{"formula": "Sr₂InGaSe₅", "sg": "Cmc2₁, orthorhombic", "xc": "r2SCAN+rVV10", "m*_DOS (electrons) [m_0]": 0.54, "CB effective density of states at 300 K [cm⁻³]": 9.9e+18, "spacing of the two lowest CBs [eV]": 0.22, "mh [m_0]": 1.4, "hole DOS effective mass [m_0]": 1.8, "effective density of states in the valence band at 300 K [cm⁻³]": 5.9e+19}
{"formula": "Ga₂SnTe₄", "sg": "Cccm, orthorhombic", "xc": "r2SCAN+rVV10", "m*_DOS (electrons) [m_0]": 0.41, "CB effective density of states at 300 K [cm⁻³]": 6.5e+18, "spacing of the two lowest CBs [eV]": 0.37, "mh [m_0]": 0.58, "hole DOS effective mass [m_0]": 1.2, "effective density of states in the valence band at 300 K [cm⁻³]": 3.1e+19}
{"formula": "beta-Ag₂MoO₄", "xc": "r2SCAN", "m*_DOS (electrons) [m_0]": 0.91, "CB effective density of states at 300 K [cm⁻³]": 2.2e+19, "spacing of the two lowest CBs [eV]": 0.46, "mh [m_0]": 3.8, "hole DOS effective mass [m_0]": 6.9, "effective density of states in the valence band at 300 K [cm⁻³]": 4.5e+20}
{"formula": "C₇H₆O₄S", "sg": "P2₁/c, monoclinic", "xc": "r2SCAN+rVV10", "m*_DOS (electrons) [m_0]": 6.8, "CB effective density of states at 300 K [cm⁻³]": 4.4e+20, "spacing of the two lowest CBs [eV]": 0.00, "mh [m_0]": 2.9, "hole DOS effective mass [m_0]": 8.5, "effective density of states in the valence band at 300 K [cm⁻³]": 6.2e+20}